DFT results

Formula  Space group  System  Theory  Remark  Result
BiSbAs₂  R3m  -  rVV10  -  electronic DOS in a window of about ±0.4 eV centered on the Fermi energy 0.191 states/eV per atom
Ti2Nb4N3  Cm  W substituting for Nb (site 3 of 3), 1 in 12  DFT-r2SCAN  -  electronic DOS in a window of about ±0.4 eV centered on the Fermi energy 0.371 states/eV per atom
Sc₅AlN₆  P-3m1  Y(Sc) (site 3 of 3), 1 in 20  DFT-r2SCAN  doubtful  ΔE_sub 1.2 eV
NiAs-type SnCu  -  Mg(Sn), 1 in 16  AM05  doubtful: it includes the strain energy of another functional's geometry  ΔE_sub 0.0 eV
MgPb₂S₂Se  P-3m1  Se(Pb)×, 24-atom cell  CAM-B3LYP  doubtful: the k-points may have missed a band edge, or a crossing of bands  calculated maximum gap around the Fermi energy 3.579 eV; calculated highest occupied to lowest unoccupied eigenvalue gap 3.579 eV
Mg₂Fe₃P  R-3m  Mg(Fe)×, 24-atom cell  DFT-HSE06  not the ground state; doubtful: the cells may be in different spin or electronic states, so their differences needn't come from the stated change  electronic DOS in a window of about ±0.4 eV centered on the Fermi energy 0.318 states/eV per atom; spin polarization around the Fermi energy -18.58 %; net spin magnetization integrated over the cell 27.18 Bohr magnetons
Cs2RuCl6  Fm-3m  (110) surface, 14.3 Å film  r2SCAN+D3(BJ)  -  maximum local spin moment 1.458 Bohr magnetons
Ba₂CaMg₃  P4/mmm  Sr(Ca), 1 in 4  rMS-RPBEl  -  electronic DOS in a window of about ±0.4 eV centered on the Fermi energy 0.950 states/eV per atom